First-principles data

We ran PBEsol on Li3MgPt4Zn4 (space group Cm, monoclinic) and found that its mean atomic volume is 13.7 Å3/atom. We ran HSE06 on Ta3Ti3In2 (space group I4mm, tetragonal) and found that its mean atomic volume is 18.4 Å3/atom.